Within r2SCAN+rVV10, C10H7ClN2 [P21/c] is found to have a Cl 3p electron count per atom (filled states) of 5.1 and a DOS-weighted average of E − E_VBM over occupied Cl 3p states of -3.76 eV.

Within r2SCAN, Rh2RuLaB [P4/mmm] is found to have a La 5d electron count per atom (filled states) of 2.2, a mean energy of the filled lanthanum 5d states measured from the Fermi level of -2.51 eV, a La 4f electron count per atom (filled states) of 0.3, a mean energy of the filled lanthanum 4f states measured from the Fermi level of -1.71 eV, a Ru 4d electron count per atom (filled states) of 7.3 and a mean energy of the filled ruthenium 4d states measured from the Fermi level of -1.82 eV.

Within r2SCAN+rVV10, C7H10Cl3NO4 [P31] is found to have a C 2p electron count per atom (filled states) of 2.5, a DOS-weighted average of E − E_VBM over occupied C 2p states of -4.66 eV, a H 1s electron count per atom (filled states) of 0.6, a DOS-weighted average of E − E_VBM over occupied H 1s states of -5.12 eV, an O 2p electron count per atom (filled states) of 4.7 and a DOS-weighted average of E − E_VBM over occupied O 2p states of -2.83 eV.

InZn2Au2 [P4/mbm] was studied in r2SCAN, where its Au 5d electron count per atom (filled states) equals 9.7, its mean energy of the filled gold 5d states measured from the Fermi level equals -5.12 eV, its Zn 3d electron count per atom (filled states) equals 10, its mean energy of the filled zinc 3d states measured from the Fermi level equals -7.82 eV, its In 5s electron count per atom (filled states) equals 1.4 and its mean energy of the filled indium 5s states measured from the Fermi level equals -5.31 eV.

Ag6Pt7 [R-3m] was studied in r2SCAN, where its Pt 5d electron count per atom (filled states) equals 9.0, its mean energy of the filled platinum 5d states measured from the Fermi level equals -3.12 eV, its Ag 4d electron count per atom (filled states) equals 9.9 and its mean energy of the filled silver 4d states measured from the Fermi level equals -4.22 eV.

Within r2SCAN+rVV10, UY2Cs2Te6 [C2/m] is found to have a Cs 5p electron count per atom (filled states) of 6.0, a DOS-weighted average of E − E_VBM over occupied Cs 5p states of -8.71 eV, an Y 4d electron count per atom (filled states) of 1.8, a U 6d electron count per atom (filled states) of 2.4, a U 5f electron count per atom (filled states) of 2.9 and a DOS-weighted average of E − E_VBM over occupied U 5f states of -0.48 eV.

NaPbInCl4 [P21/m] was studied in r2SCAN+rVV10, where its Pb 6s electron count per atom (filled states) equals 2.0, its DOS-weighted average of E − E_VBM over occupied Pb 6s states equals -6.50 eV, its Pb 6p electron count per atom (filled states) equals 1.2, its In 5s electron count per atom (filled states) equals 1.9, its DOS-weighted average of E − E_VBM over occupied In 5s states equals -1.86 eV and its In 5p electron count per atom (filled states) equals 0.8.

Within r2SCAN, AlIn2Pd4Ca [R-3m] is found to have a Pd 4d electron count per atom (filled states) of 9.4, a mean energy of the filled palladium 4d states measured from the Fermi level of -3.32 eV, an In 5s electron count per atom (filled states) of 1.2, a mean energy of the filled indium 5s states measured from the Fermi level of -6.19 eV, an In 5p electron count per atom (filled states) of 2.3 and a mean energy of the filled indium 5p states measured from the Fermi level of -2.99 eV.

Ba2LuInS5 [Cmc21] was studied in r2SCAN+rVV10, where its Ba 5p electron count per atom (filled states) equals 6.0, its DOS-weighted average of E − E_VBM over occupied Ba 5p states equals -11.65 eV, its Lu 5d electron count per atom (filled states) equals 1.9, its Lu 4f electron count per atom (filled states) equals 14, its DOS-weighted average of E − E_VBM over occupied Lu 4f states equals -3.62 eV and its In 5s electron count per atom (filled states) equals 0.9.

Nb3Gd2Ge4 [Pnma] was studied in r2SCAN, where its Ge 4s electron count per atom (filled states) equals 1.3, its mean energy of the filled germanium 4s states measured from the Fermi level equals -8.89 eV, its Ge 4p electron count per atom (filled states) equals 2.8 and its mean energy of the filled germanium 4p states measured from the Fermi level equals -2.86 eV.

Within r2SCAN, CoMn2B2 [P4/mbm] is found to have a Mn 3d electron count per atom (filled states) of 5.7, a mean energy of the filled manganese 3d states measured from the Fermi level of -2.80 eV, a Co 3d electron count per atom (filled states) of 7.7, a mean energy of the filled cobalt 3d states measured from the Fermi level of -2.71 eV, a B 2p electron count per atom (filled states) of 2.8 and a mean energy of the filled boron 2p states measured from the Fermi level of -4.63 eV.

Within r2SCAN+rVV10, C26H27NO4 [P1] is found to have a C 2p electron count per atom (filled states) of 2.8, a DOS-weighted average of E − E_VBM over occupied C 2p states of -5.21 eV, a H 1s electron count per atom (filled states) of 0.7, a DOS-weighted average of E − E_VBM over occupied H 1s states of -5.76 eV, an O 2p electron count per atom (filled states) of 4.3 and a DOS-weighted average of E − E_VBM over occupied O 2p states of -4.65 eV.

Within r2SCAN, CoPu3 [Cmcm] is found to have a Pu 6d electron count per atom (filled states) of 2.3, a mean energy of the filled plutonium 6d states measured from the Fermi level of -1.91 eV, a Pu 5f electron count per atom (filled states) of 5.3, a mean energy of the filled plutonium 5f states measured from the Fermi level of -1.22 eV, a Co 3d electron count per atom (filled states) of 7.7 and a mean energy of the filled cobalt 3d states measured from the Fermi level of -2.39 eV.

CsScSnI6 [P312] was studied in r2SCAN+rVV10, where its Cs 5p electron count per atom (filled states) equals 6.0, its DOS-weighted average of E − E_VBM over occupied Cs 5p states equals -7.91 eV, its Sc 3d electron count per atom (filled states) equals 1.6, its Sn 5s electron count per atom (filled states) equals 2.0, its DOS-weighted average of E − E_VBM over occupied Sn 5s states equals -5.08 eV and its Sn 5p electron count per atom (filled states) equals 1.7.

ZnRh4ZrSc2 [R-3m] was studied in r2SCAN, where its Zn 3d electron count per atom (filled states) equals 10 and its mean energy of the filled zinc 3d states measured from the Fermi level equals -7.23 eV.

Pd2RhSc3 [P4/mmm] was studied in r2SCAN, where its Sc 3d electron count per atom (filled states) equals 1.7, its mean energy of the filled scandium 3d states measured from the Fermi level equals -2.61 eV, its Rh 4d electron count per atom (filled states) equals 8.4, its mean energy of the filled rhodium 4d states measured from the Fermi level equals -3.01 eV, its Pd 4d electron count per atom (filled states) equals 9.3 and its mean energy of the filled palladium 4d states measured from the Fermi level equals -3.74 eV.

Within r2SCAN+rVV10, C5H7N2O3PZn [P21/c] is found to have an O 2p electron count per atom (filled states) of 5.1, a DOS-weighted average of E − E_VBM over occupied O 2p states of -3.55 eV, a N 2p electron count per atom (filled states) of 3.9, a DOS-weighted average of E − E_VBM over occupied N 2p states of -5.23 eV, a H 1s electron count per atom (filled states) of 0.7 and a DOS-weighted average of E − E_VBM over occupied H 1s states of -6.29 eV.

Within r2SCAN, NiMnZr4As2 [Pm] is found to have an As 4s electron count per atom (filled states) of 1.5, a mean energy of the filled arsenic 4s states measured from the Fermi level of -12.00 eV, an As 4p electron count per atom (filled states) of 3.8 and a mean energy of the filled arsenic 4p states measured from the Fermi level of -4.14 eV.

PdP2O7 [P21/c] was studied in r2SCAN, where its Pd 4d electron count per atom (filled states) equals 7.8, its DOS-weighted average of E − E_VBM over occupied Pd 4d states equals -3.75 eV, its P 3p electron count per atom (filled states) equals 1.1, its DOS-weighted average of E − E_VBM over occupied P 3p states equals -5.67 eV, its O 2p electron count per atom (filled states) equals 4.9 and its DOS-weighted average of E − E_VBM over occupied O 2p states equals -3.36 eV.

Within r2SCAN, Ti3Ni2IrGa3 [P-62m] is found to have a Ti 3d electron count per atom (filled states) of 2.9, a mean energy of the filled titanium 3d states measured from the Fermi level of -2.04 eV, a Ni 3d electron count per atom (filled states) of 8.8, a mean energy of the filled nickel 3d states measured from the Fermi level of -2.32 eV, an Ir 5d electron count per atom (filled states) of 8.0 and a mean energy of the filled iridium 5d states measured from the Fermi level of -3.49 eV.

PdBa6Se5 [C2/m] was studied in r2SCAN+rVV10, where its Ba 5p electron count per atom (filled states) equals 6.0, its DOS-weighted average of E − E_VBM over occupied Ba 5p states equals -12.62 eV, its Pd 4d electron count per atom (filled states) equals 9.8, its DOS-weighted average of E − E_VBM over occupied Pd 4d states equals -1.11 eV, its Se 4p electron count per atom (filled states) equals 5.5 and its DOS-weighted average of E − E_VBM over occupied Se 4p states equals -1.56 eV.

PuLiOSe [P4/nmm] was studied in r2SCAN, where its Pu 6d electron count per atom (filled states) equals 1.3, its DOS-weighted average of E − E_VBM over occupied Pu 6d states equals -4.86 eV, its Pu 5f electron count per atom (filled states) equals 5.2, its DOS-weighted average of E − E_VBM over occupied Pu 5f states equals -1.11 eV, its O 2p electron count per atom (filled states) equals 4.7 and its DOS-weighted average of E − E_VBM over occupied O 2p states equals -5.00 eV.

C10H16I2N2O2 [P21/c] was studied in r2SCAN+rVV10, where its N 2p electron count per atom (filled states) equals 3.9, its DOS-weighted average of E − E_VBM over occupied N 2p states equals -8.34 eV, its I 5p electron count per atom (filled states) equals 5.7 and its DOS-weighted average of E − E_VBM over occupied I 5p states equals -0.55 eV.

Within r2SCAN+rVV10, C2H6SeSCl2 [P21] is found to have a Cl 3p electron count per atom (filled states) of 5.4 and a DOS-weighted average of E − E_VBM over occupied Cl 3p states of -1.87 eV.

Ba3PtAu2 [Cmmm] was studied in r2SCAN, where its Ba 5p electron count per atom (filled states) equals 6.0, its mean energy of the filled barium 5p states measured from the Fermi level equals -14.22 eV, its Pt 5d electron count per atom (filled states) equals 9.5, its mean energy of the filled platinum 5d states measured from the Fermi level equals -2.64 eV, its Au 5d electron count per atom (filled states) equals 9.8 and its mean energy of the filled gold 5d states measured from the Fermi level equals -4.65 eV.

Within r2SCAN, Sc3Pr2Si4 [Pnma] is found to have a Pr 5d electron count per atom (filled states) of 2.3, a mean energy of the filled praseodymium 5d states measured from the Fermi level of -2.19 eV, a Sc 3d electron count per atom (filled states) of 1.8, a mean energy of the filled scandium 3d states measured from the Fermi level of -1.75 eV, a Si 3p electron count per atom (filled states) of 3.1 and a mean energy of the filled silicon 3p states measured from the Fermi level of -2.43 eV.

C26H39Cl2DyN2O4 [C2] was studied in r2SCAN+rVV10, where its C 2p electron count per atom (filled states) equals 2.9, its DOS-weighted average of E − E_VBM over occupied C 2p states equals -5.05 eV, its O 2p electron count per atom (filled states) equals 4.3, its DOS-weighted average of E − E_VBM over occupied O 2p states equals -4.96 eV, its Cl 3p electron count per atom (filled states) equals 5.6 and its DOS-weighted average of E − E_VBM over occupied Cl 3p states equals -1.53 eV.

Within r2SCAN+rVV10, InAuSe2 [I-42m] is found to have an Au 5d electron count per atom (filled states) of 9.6, a DOS-weighted average of E − E_VBM over occupied Au 5d states of -2.90 eV, an In 5s electron count per atom (filled states) of 1.0, a DOS-weighted average of E − E_VBM over occupied In 5s states of -5.62 eV, an In 5p electron count per atom (filled states) of 1.6 and a Se 4p electron count per atom (filled states) of 4.5.

AuLaSi2 [Cmcm] was studied in r2SCAN, where its Si 3p electron count per atom (filled states) equals 2.9 and its mean energy of the filled silicon 3p states measured from the Fermi level equals -3.73 eV.

Within r2SCAN, SnScY2C [P4/mmm] is found to have an Y 4d electron count per atom (filled states) of 2.1, a Sc 3d electron count per atom (filled states) of 1.7, a mean energy of the filled scandium 3d states measured from the Fermi level of -2.19 eV, a Sn 5s electron count per atom (filled states) of 1.4, a mean energy of the filled tin 5s states measured from the Fermi level of -7.92 eV and a Sn 5p electron count per atom (filled states) of 3.2.

Within r2SCAN+rVV10, IrTeSe [P3m1] is found to have an Ir 5d electron count per atom (filled states) of 7.9, a mean energy of the filled iridium 5d states measured from the Fermi level of -2.65 eV, a Te 5s electron count per atom (filled states) of 1.8, a mean energy of the filled tellurium 5s states measured from the Fermi level of -11.50 eV, a Te 5p electron count per atom (filled states) of 3.9 and a mean energy of the filled tellurium 5p states measured from the Fermi level of -3.42 eV.

Within r2SCAN, CrHfGe [I4/mmm] is found to have a Ge 4p electron count per atom (filled states) of 3.2 and a mean energy of the filled germanium 4p states measured from the Fermi level of -3.48 eV.